First-principles data

We ran r²SCAN on P trapped at a vacancy of Ir in IrO2 [P42/mnm] (P next to 6 O) and found that its P vibrational energy ħω (lowest of three modes, frozen host lattice) is 43 meV, its P LVM energy (middle of 3 modes, fixed host) is 53 meV and its highest vibrational mode energy ħω of P (host atoms fixed) is 54 meV. We ran RPBE on P migration by the interstitial mechanism in Co [P63/mmc] (ferromagnetic, at the highest saddle for diffusion in three dimensions, P next to 9 Co) and found that its lower vibrational energy ħω of P perpendicular to the migration path (host atoms fixed) is 65 meV and its higher P vibrational frequency ħω normal to the jump path in a rigid host lattice is 65 meV. We ran r²SCAN on P hopping between interstitial positions in Mo₃Si [#223] (at the highest saddle for diffusion in three dimensions, P next to 5 Mo and 2 Si, host Mo displaced off the lattice sites) and found that its lower vibrational energy ħω of P perpendicular to the migration path (host atoms fixed) is 42 meV and its higher P vibrational frequency ħω normal to the jump path in a rigid host lattice is 70 meV.